DFT results

r2SCAN meta-GGA predicts that orthorhombic Ti4C3 [Cmmm] has an atomic volume of 11.5 Å3/atom.
r2SCAN+rVV10 gives tetragonal Mg2SnGeP4 [I-4] an atomic volume of 23.3 Å3/atom.
r2SCAN meta-GGA predicts that monoclinic SnNb16V15O80 [Cm] has an atomic volume of 16.6 Å3/atom.
r2SCAN meta-GGA gives orthorhombic ScNiRu [Imma] an atomic volume of 14.8 Å3/atom.
r2SCAN meta-GGA predicts that orthorhombic YTh5 [Cmmm] has an atomic volume of 32.2 Å3/atom.
r2SCAN meta-GGA gives Cu2BeSnSe4 [I-4] an atomic volume of 21.5 Å3/atom.
r2SCAN meta-GGA gives tetragonal Ba4LaO5 [I4] an atomic volume of 20.3 Å3/atom.
r2SCAN meta-GGA predicts that SrCuBi [P63/mmc] has an atomic volume of 27.7 Å3/atom.
r2SCANh gives Sr3AgZr4(AsO4)8 [P1] an atomic volume of 14.8 Å3/atom.
r2SCAN meta-GGA gives hexagonal SrPt3ZnB [P6/mmm] an atomic volume of 16.4 Å3/atom.
r2SCANh predicts that Sn7MoO16 [P-1] has an atomic volume of 10.9 Å3/atom.
r2SCAN meta-GGA gives Mg17Zn9RuO27 [R3m] an atomic volume of 9.5 Å3/atom.
r2SCAN+rVV10 gives antiperovskite La3PbC an atomic volume of 28.4 Å3/atom.
r2SCAN meta-GGA predicts that monoclinic ZnBeSi2N4 [Pc] has an atomic volume of 9.3 Å3/atom.
PBE0 predicts that Mg8Sc15InO32 [R-3m] has an atomic volume of 12.0 Å3/atom.
r2SCAN+rVV10 predicts that monoclinic CdGe3Te4 [Pm] has an atomic volume of 27.2 Å3/atom.
r2SCAN meta-GGA gives AgIr7N16 [P1] an atomic volume of 9.4 Å3/atom.
r2SCAN meta-GGA predicts that trigonal YCrTeO6 [P-31c] has an atomic volume of 12.3 Å3/atom.
HSE06 hybrid DFT predicts that LiBC [P63/mmc] has an atomic volume of 7.5 Å3/atom.
r2SCAN meta-GGA predicts that SnIrO4 [Cmmm] has an atomic volume of 11.5 Å3/atom.
r2SCANh predicts that monoclinic Zn12W11SeO48 [C2] has an atomic volume of 10.8 Å3/atom.
r2SCAN+rVV10 predicts that epsilon-InSe [P-6m2] has an atomic volume of 29.4 Å3/atom.
r2SCAN+rVV10 gives triclinic Cs8MnAu8I15Br8 [P1] an atomic volume of 38.4 Å3/atom.
r2SCAN meta-GGA predicts that orthorhombic K2NaFeO3 [Cmme] has an atomic volume of 16.1 Å3/atom.